Computed values

Crystal	Symmetry	Case	Functional	Result
La3BiS3	R3c	-	r2SCAN+rVV10	net spin moment 0.00 μB per atom
CuGa2O4	I41/amd	double counting: following, bands: r2scan, kelvin: 600	r2SCAN+DMFT at 600 K	minimum of the magnetic-ion character at the VBM and at the CBM (DMFT, 0 if gapless or if the gap is set by a wide band) 48 %
TiAsO3	C2, no. 5	-	r2SCAN+U+rVV10	theoretical bandgap 0.99 eV
BiVO4	Cc	-	G0W0 from r2SCAN (with r2SCAN's spin-orbit coupling added)	minimum vertical band gap from one-shot GW with spin-orbit coupling 3.92 eV; theoretical energy difference between the lowest direct and fundamental quasiparticle gaps (G₀W₀ including spin–orbit coupling) 0.21 eV
Mn4GeSi3	R3, no. 146	-	r²SCAN	incompressibility 169 GPa
RbHg2O2	C2/m, no. 12	-	r²SCAN	mean atomic volume 28.4 Å^3/atom
GdGaO2	Pmmn	-	r²SCAN	mean atomic volume 18.4 Å^3/atom
(1 0 0) rock-salt ZrN surface	Fm-3m, no. 225	-	r²SCAN	surface energy 1.59 J/m²
SrSn2Bi2As2	R-3m, no. 166	-	r²SCAN	mean atomic volume 30.9 Å^3/atom
AgCo2InTe6	P1, no. 1	-	r2SCAN+rVV10	formation energy -0.18 eV/atom
ScF3	P6322	-	r²SCAN	shear modulus μ 31 GPa; Young modulus 76 GPa
Fe2Rh3Si	R-3m, no. 166	-	r²SCAN	mass per unit volume 9.28 g/cc; E_hull (compound itself excluded from the hull) 40 meV/atom; atomization energy per atom 5.50 eV/atom; DOS(E_F) 0.54 per eV per atom
Ag2TeO2	P21, no. 4	-	r2SCAN+rVV10	mass per unit volume 7.84 g/cc; E_hull (compound itself excluded from the hull) 45 meV/atom; atomization energy per atom 3.54 eV/atom; DOS(E_F) 0.11 per eV per atom
HfZrSn2O6	R3m, no. 160	-	r2SCAN+rVV10	mass per unit volume 6.98 g/cc; E_hull (compound itself excluded from the hull) 152 meV/atom; atomization energy per atom 6.40 eV/atom
Mn2MoO6	P2/c, no. 13	-	r2SCAN+U	largest local moment 4.09 μB; spontaneous magnetization 0.90 T; FM stabilisation energy against the most favourable competing order 1 meV per magnetic atom
Sn2VO3(BO3)	P21, no. 4	-	r2SCAN+rVV10	mass per unit volume 5.10 g/cc; E_hull (compound itself excluded from the hull) 77 meV/atom; atomization energy per atom 5.67 eV/atom